Ca1 Si1 Sr1 (Pnma) / r2SCAN / electronic part of the relative permittivity (εel) 12.17 / lowest zone-center optical phonon frequency 73 cm⁻¹ / wavenumber of the highest vibrational mode at the Brillouin zone center with TO–LO splitting 277 cm⁻¹
Li2ZnTiO4 (I-4) / r2SCAN / electronic part of the relative permittivity (εel) 3.46 / lowest zone-center optical phonon frequency 184 cm⁻¹ / wavenumber of the highest vibrational mode at the Brillouin zone center with TO–LO splitting 823 cm⁻¹
ilmenite-type NaNbO₃ / r2SCAN / electronic part of the relative permittivity (εel) 3.74 / frequency of the lowest-lying optical mode 166 cm⁻¹ / wavenumber of the highest vibrational mode at the Brillouin zone center with TO–LO splitting 812 cm⁻¹ / Pekar factor 1/ε∞ − 1/ε_0 0.196
CuAu-ordered InGaP2 (P-4m2) / r2SCAN / electronic part of the relative permittivity (εel) 9.59
tetragonal ZrO₂ / r2SCAN / electronic part of the relative permittivity (εel) 5.07 / lowest zone-center optical phonon frequency 102 cm⁻¹ / wavenumber of the highest vibrational mode at the Brillouin zone center with TO–LO splitting 745 cm⁻¹; vs experiment: electronic permittivity = 4.9 (tetragonal, average over directions)
TlHCO2 (C2/c) / r2SCAN / electronic part of the relative permittivity (εel) 3.10 / lowest zone-center optical phonon frequency -26 cm⁻¹ / wavenumber of the highest vibrational mode at the Brillouin zone center with TO–LO splitting 2871 cm⁻¹
Bi1 F6 H3 (Pm-3) / HSE06 / electronic part of the relative permittivity (εel) 2.76 / lowest zone-center optical phonon frequency -132 cm⁻¹ / wavenumber of the highest vibrational mode at the Brillouin zone center with TO–LO splitting 1792 cm⁻¹
matlockite (PbClF) / r2SCAN / electronic part of the relative permittivity (εel) 4.29 / frequency of the lowest-lying optical mode 43 cm⁻¹ / wavenumber of the highest vibrational mode at the Brillouin zone center with TO–LO splitting 353 cm⁻¹
Ca1 O3 Pb2 (Immm) / r2SCAN / electronic part of the relative permittivity (εel) 7.94 / frequency of the lowest-lying optical mode -234 cm⁻¹ / wavenumber of the highest vibrational mode at the Brillouin zone center with TO–LO splitting 436 cm⁻¹
O7 P1 V1 Zr1 (R-3) / r2SCAN / electronic part of the relative permittivity (εel) 3.15 / frequency of the lowest-lying optical mode 28 cm⁻¹ / wavenumber of the highest vibrational mode at the Brillouin zone center with TO–LO splitting 1174 cm⁻¹ / maximum principal refractive index n_max 1.77 / largest principal Born effective charge of Zr 7.59 e
scheelite-type CaMoO₄ / r2SCAN / electronic part of the relative permittivity (εel) 3.75 / lowest zone-center optical phonon frequency 113 cm⁻¹ / wavenumber of the highest vibrational mode at the Brillouin zone center with TO–LO splitting 916 cm⁻¹
F3 Sn1 Tl1 (P4/nmm) / r2SCAN / electronic part of the relative permittivity (εel) 3.68
Be2 F6 Ge1 (C2) / r2SCAN / electronic part of the relative permittivity (εel) 2.21
Br4 Hg1 Li2 (Pmn2₁) / r2SCAN / electronic part of the relative permittivity (εel) 3.39
tetragonal LiYO₂ (I4₁/amd) / r2SCAN / electronic part of the relative permittivity (εel) 3.53 / lowest zone-center optical phonon frequency -57 cm⁻¹ / wavenumber of the highest vibrational mode at the Brillouin zone center with TO–LO splitting 697 cm⁻¹
Ru1 Te2 (Pa-3) / r2SCAN / electronic part of the relative permittivity (εel) 17.81 / frequency of the lowest-lying optical mode 105 cm⁻¹ / wavenumber of the highest vibrational mode at the Brillouin zone center with TO–LO splitting 260 cm⁻¹ / maximum principal refractive index n_max 4.22 / ⟨Z*⟩(Ru) -5.28 e